DFT results

## an interstitial O2 molecule in amorphous In-Ga-Zn oxide (In:Ga:Zn = 1:2:1), charge 0, as a triplet O2 molecule, with O bonded to no metal, and O bonded to no metal
r2SCAN results
remark: a learned potential made the glass
distance between the two bonded oxygen atoms: 1.209 Å
wavenumber of the highest harmonic normal mode of the defect in a frozen host: 1551 cm^-1
avg. Bader charge per atom of that O: -0.06 e

## HfZrO4 [P-1], F on O's site, an ordered alloy, on the 2i site with 1 Hf + 2 Zr + 1 O neighbours at a mean 2.20 Å
DD-RSH-CAM results
d_min(F–Zr), q = +1: 2.17 Å
Δr(F) from the lattice site, q = +1: 0.07 Å
d_min(F–Hf), q = 0: 2.16 Å
Δr(F) from the lattice site, q = 0: 0.05 Å

## lone copper adatom at a B step on Cu(111) whose edge has silver in every second site
PBEsol results
remark: the same calculation in r2SCAN+rVV10 missed its lab check on barriers; the adatom is metastable, as it's lower once it enters or rearranges the surface; the added element's arrangement is assumed
terrace hopping barrier, upper terrace: 0.070 eV
step-edge diffusion barrier (hopping along the step's foot): 0.553 eV
hopping barrier for interlayer transport down the step, measured from the upper-edge site: 0.719 eV
excess energy of the hop-down transition state over the terrace-hop transition state: 0.583 eV
descent saddle-point energy for the exchange mechanism, relative to the upper-edge adsorption site: 0.101 eV
Ehrlich–Schwöbel barrier via atomic exchange (saddle-point energy at the step minus that on the terrace): -0.035 eV

## gas-phase reaction Mo(NtBu)2(OH)2 → Mo(NtBu)2(OH) + OH
PBE0-D3(BJ) results
remark: not checked against measurements
reaction enthalpy for bond cleavage at 298 K: 420.0 kJ mol⁻¹
reaction entropy at a temperature of 298 K and a pressure of 1 bar: 174 J/(mol K)

## Ta(CH3)Cl adsorbed on Al-terminated Al3Ta(110)
RPBE//rev-vdW-DF2 results
remark: the same calculation in rev-vdW-DF2 missed its lab check
formation energy relative to Ta(s), CH₄(g), HCl(g) and H₂(g): 0.19 eV

## aqueous conversion of [Sn(C5H7O2)(OH)3(H2O)] (distorted octahedral, singlet, ligand bound by 2 carbonyl O) to [Sn(C5H7O2)(OH)3] (trigonal bipyramidal, singlet, ligand bound by 2 carbonyl O), balanced by liquid water; ligand, in any protonation state: acetylacetonate
ωB97M-V/SMD//B3LYP-D4 with no outer waters results
remark: not checked against measurements
ΔG° at 25 °C: 17.1 kJ mol⁻¹

## bare Mo(110) slab, reaction MoO2Cl2 → MoO2Cl* + Cl* at a full inhibitor layer of acetylacetone (enol) (bound by Hacac → C5H7O2* + ½ H2; 3.3 per nm²), 1.54 nm² surface unit cell
optB88-vdW//r2SCAN+rVV10 results
remark: not checked against measurements; an unconfirmed saddle
transition-state energy referenced to the reactants at infinite separation: 0.51 eV

## CH₂CCH₂* → CH₂C* + CH₂* reaction on nickel-terminated δ-Ni₂Si(100) (axes b < a < c)
RPBE//rev-vdW-DF2 results
remark: not checked against measurements
surface reaction energy ΔE, each adsorbate in its own cell: 0.47 eV

## fully strained (unrelaxed in-plane) epitaxial Ir layer on Au(100)
PBEsol results
remark: the same calculation in r2SCAN+rVV10 missed its lab check on wetting
ΔE per atom for adding monolayer 1 from unstrained bulk metal (< 0 for wetting): 2.05 eV
layer 2 addition energy per atom, relative to the equilibrium bulk metal: -0.41 eV
layer 3 addition energy per atom, relative to the equilibrium bulk metal: 0.27 eV
formation energy of the first monolayer per unit area, from the bulk metal and the bare substrate: 3.94 J/m2
energy released per atom on forming the first monolayer from free gas-phase atoms (positive if exothermic): 6.33 eV
burial energy per atom of the first monolayer, below the substrate's top layer: -0.83 eV

## wet-chemical Si-H bond oxidation by aqueous Br₂ in a SiH(SiH₃)₂-H cluster representing silicon, one-step oxidation pathway at c_etchant = 1 M, model with 3 additional explicit H₂O
PBE0-D3(BJ)/SMD//B3LYP-D4 results
remark: this method missed its lab check; the change with temperature is unreliable; rough, as its top isn't a saddle
log10 k (Eyring, per bond, k in s⁻¹, 80 °C, 1 M etchant): 6.1

## one N atom replacing one O atom in amorphous In-Ga-Zn oxide (In:Ga:Zn atomic ratio 3:2:1), O site, d(O–Ga) = 1.85, 1.97 Å and d(O–In) = 2.25, 2.63 Å in the pristine structure
r2SCAN results
remark: a learned potential made the glass; not checked against measurements, and a related check on crystals missed; one site in one model; includes a lasting rearrangement of the glass
(+/-) level relative to the valence band maximum: 0.31 eV

## amorphous InGaZnO4 (cooled at 3 K/ps), In atom (with a share of the trapped electrons; neighbours O at 2.18, 2.19, 2.30, 2.30 and 2.32 Å; nearest metal Ga at 3.15 Å; 3.68 Å from the defect) at interstitial H (charge -1; as a hydroxyl; nearest metals Ga at 2.4 Å, In at 2.5 Å, In at 2.8 Å, In at 3.2 Å and Zn at 3.3 Å)
r2SCAN results
remark: such values missed their lab check, which had only other elements; a learned potential made the glass; it may ionize in a larger cell; metals trap two of the electrons, and in HSE06 such forms are almost never as stable as charge +1; includes a lasting rearrangement of the glass
¹¹⁵In quadrupolar coupling constant C_Q: 111 MHz
asymmetry ηQ of the quadrupole coupling tensor: 0.15

## two-atom system of uncharged Mn and Co in free space, unrestricted formalism, lowest electronic state obtained
scalar-relativistic r2SCAN results
excess of α over β electrons at an interatomic distance of 0.25 Å: 4
excess of α over β electrons at an interatomic distance of 0.3 Å: 2
excess of α over β electrons at an interatomic distance of 0.35 Å: 2
excess of α over β electrons at an interatomic distance of 0.4 Å: 2
excess of α over β electrons at an interatomic distance of 0.45 Å: 0.00
excess of α over β electrons at an interatomic distance of 0.5 Å: 0.00

## a-InGaO (In:Ga = 1:1), O atom (bonded to 1 In and 2 Ga; to 2 In and 2 Ga without the defect; 3.35 Å from the defect) at an O vacancy holding two H (charge +2; as one H on metal and a hydroxyl; the missing O was bonded to 2 In and 1 Ga; nearest metals Ga at 1.9 Å, In at 2.3 Å, In at 2.3 Å, Ga at 3.6 Å and In at 3.7 Å)
LAK on r2SCAN geometries results
remark: such values missed their lab check; a learned potential made the glass
nuclear quadrupole coupling constant C_Q of ¹⁷O: 4.17 MHz

## interstitial oxygen near the interface between amorphous HfO₂ and the underlying amorphous In₃GaZn₂O₈, 1.0 Å into the amorphous HfO2 from interface 1, bonded to 1 In + 2 O at charge +2, bonded to 1 Hf + 1 In + 1 Zn at charge -2
HISS results
remark: one site in one model; the same calculation in HSE06 missed its lab check
disproportionation energy U_eff for 2 D^q → D^(q+1) + D^(q−1), q = +1: 1.79 eV
disproportionation energy U_eff for 2 D^q → D^(q+1) + D^(q−1), q = 0: 1.00 eV
disproportionation energy U_eff for 2 D^q → D^(q+1) + D^(q−1), q = -1: -0.91 eV

## gaseous ZrCpF3, name: (cyclopentadienyl)trifluorozirconium
binary-encounter-Bethe (BEB) theory on Hartree-Fock orbitals with an ωB97M-V threshold results
remark: not checked against measurements; Hartree-Fock's electronic state may differ from DFT's
peak electron-impact TICS: 15.6 Å²
electron energy at the ionization cross section maximum: 92 eV

## anatase TiO₂ [I4₁/amd], point defect Naᵢ
r2SCAN with HSE06 band edges results
remark: a lower state may be missing
maximum stable charge state: 1 e
lower limit of the stable charge states: 0.00 e

## W2N (fcc metal with ordered N in half of its octahedral holes)(001) / bcc Mo(110) junction, stacking from bottom to top, 3:8 coincidence cell, strain ≤ 2%, close-packed rows rotated by 8° from one crystal to the next
r2SCAN results
remark: this method missed its lab check; an idealized interface; a lower structure may exist
work of adhesion between W₂N (bottom) and Mo (top): 4.49 J/m2

## Si, point defect Fe_Si, spin-5/2 center with charge -1 and near-Td symmetry
r2SCAN on HSE06 geometries results
total spin population on the Fe atoms: 3.64 electrons
total spin population on the Si atoms: 1.37 electrons

## F-43m GaAs host with magnesium incorporated at 3.7% of the gallium lattice positions (8.1×10²⁰ cm⁻³), neutral dopants on a regular lattice, r2SCAN cell of the dopant-free crystal, SOC off
LAK on r2SCAN geometries results
remark: not checked against measurements
VBM shift upon doping, with host-core alignment: 0.072 eV
unfolded spectral weight of the valence band maximum: 96 %
VBM weight on Mg: 0.7 %
energy shift of the bottom of the conduction band on doping, with the cores of the host atoms lined up: 0.060 eV
Bloch character retained by the conduction band edge: 92 %
fraction of the conduction band edge state on magnesium: 0.0 %

## restructured, hydroxylated h-La₂O₃(0001) surface bearing OH, after uptake of 3.3 HF molecules per nm², surface unit cell of 1.20 nm²
r2SCAN+rVV10 results
remark: a rebuilt layer, which a real surface needn't reach
broken backbonds per supercell: 10

## SiH3(NMe2) adsorbed on fluorinated monoclinic HfO2(-111), with 18.3 F per nm², associative (non-dissociative) adsorption at 0.76 nm⁻²
RPBE-D3//r2SCAN+rVV10 results
remark: not checked against measurements; the surface is metastable, as it has a lower form; a bond of the surface opens
adsorption energy (negative if bound): -0.35 eV

## dissociative ionization of gas-phase IrO₂(OH) by electron impact to give IrO(OH)⁺ + O + 2e⁻
ωB97M-V//ωB97X-D3(BJ) results
remark: not checked against measurements
thermodynamic threshold (T = 0 K): 13.95 eV

## amorphous In-Ga-Zn oxide (In:Ga:Zn = 5:1:6), Zn atom (neighbours O at 1.87, 1.91 and 2.07 Å; nearest metal Ga at 2.79 Å; 1.74 Å from the defect) at an O vacancy (charge +1; the missing O was bonded to 1 In, 1 Ga and 1 Zn; nearest metals Zn at 1.7 Å, Ga at 1.9 Å, In at 2.7 Å, Zn at 3.3 Å and Zn at 3.3 Å)
LAK on r2SCAN geometries results
remark: not checked against measurements; a learned potential made the glass; it may ionize in a larger cell; the isotropic part lacks core polarization; this form is never the stable one in HSE06
Fermi contact term a_iso for ⁶⁷Zn: 118 MHz
zinc-67 principal hyperfine parameter A of smallest magnitude: 107 MHz
⁶⁷Zn HFC tensor principal value of intermediate magnitude: 111 MHz
principal ⁶⁷Zn hyperfine coupling constant of largest magnitude: 137 MHz

## (001)Si/HfO₂ structure, O atom (bonded to 2 Si at 1.64 Å with an angle of 157°; 1.6 Å from the defect's centre; 0.2 Å into the Si from the interface) at a Si dangling bond (backed by two Si and one O) (charge 0; spin moment 1 μB; 0.6 Å into the Si from the interface) in a stack
PBEsol ΔSCF on HSE06 geometries results
remark: atoms' shifts narrowly missed their lab check; one small model of the interface; the mean of any spin-split line; includes this model's interface dipole
O 1s chemical shift from the average binding energy in the bulk-like region of the amorphous HfO₂ in the absence of the defect: 0.51 eV

## dissociative (e,2e) reaction of gas-phase GaH(NH₃) leading to neutral Ga(NH₃) and the H⁺ ion
B2GP-PLYP-D3(BJ)//ωB97X-D3(BJ) results
remark: not checked against measurements
thermodynamic threshold (T = 0 K): 16.33 eV

## β-Si₃N₄, point defect Rh_Si
r2SCAN with HSE06 band edges results
remark: less sure for a partly filled d or f shell; the host's gap may be too narrow
(+/0) level relative to the valence band maximum: 1.40 eV
(+/0) level's depth below the conduction band minimum: 4.37 eV
(0/-) level relative to the valence band maximum: 2.42 eV
(0/-) level's depth below the conduction band minimum: 3.34 eV
(-/2-) level relative to the valence band maximum: 3.56 eV
(-/2-) level's depth below the conduction band minimum: 2.21 eV

## clean silicon (001) surface with a 2×1 reconstruction, reaction Al (second layer) + Si (top layer) → Al (top layer) + Si (second layer) (direct exchange between the top two layers; the two bonded atoms swap places directly, with no adatom or vacancy to help), surface cell area 2.36 nm²
r2SCAN+rVV10 results
remark: not checked against measurements
ΔE_rxn: -0.38 eV
ΔE to the best-site product found: -0.58 eV

## monolayer WS₂ on monolayer MoS₂ in the antiparallel AbA BaB configuration, stacking labeled bottom to top, anions in uppercase, strained to a common lattice constant, applied out-of-plane field D/ε0, positive upward, fixed atomic positions
LDA results
remark: not checked against measurements
computed Eg at -2 V/nm: 1.242 eV
computed Eg at -1 V/nm: 1.234 eV
computed Eg at -0.4 V/nm: 1.225 eV
computed Eg at 0 V/nm: 1.217 eV
computed Eg at 0.4 V/nm: 1.207 eV
computed Eg at 1 V/nm: 1.191 eV

## gas-phase ion-pair formation e⁻ + Rh(NMe2)2 → Rh(NMe2)⁺ + NMe2⁻ + e⁻
B2GP-PLYP-D3(BJ)//ωB97X-D3(BJ) results
remark: not checked against measurements; a ground state's spin is unsure
thermodynamic threshold (T = 0 K): 9.19 eV

## amorphous multicomponent oxide with In, Ga and Zn cations in a mole ratio of 5:1:3, O atom (bonded to 3 In; 3.81 Å from the defect) at an O vacancy holding two H (charge 0; as two H on metals; the missing O was bonded to 3 In and 1 Zn; nearest metals In at 1.9 Å, In at 2.5 Å, In at 2.5 Å, Zn at 2.6 Å and In at 3.6 Å)
LAK on r2SCAN geometries results
remark: such values missed their lab check; a learned potential made the glass
nuclear quadrupole coupling constant C_Q of ¹⁷O: 4.02 MHz

## aqueous [Fe(C2O4)(H2O)4]⁺, octahedral, sextet, ligand bound by 2 carboxyl O; ligand, in any protonation state: oxalate
ωB97M-V/SMD//B3LYP-D4 with no outer waters results
smallest Wiberg index between iron and a coordinated carboxyl oxygen: 0.37
largest Wiberg index of the Fe–O bonds to carboxyl donor atoms: 0.40
lowest Fe–OH2 Wiberg bond index: 0.21
highest WBI among the Fe–H2O bonds: 0.23